Simulation summary

K₂EuGeSe₅ (#14)
functional: rVV10
remark: in its own antiferromagnetic order
magnetic moment: 0.00 μB/atom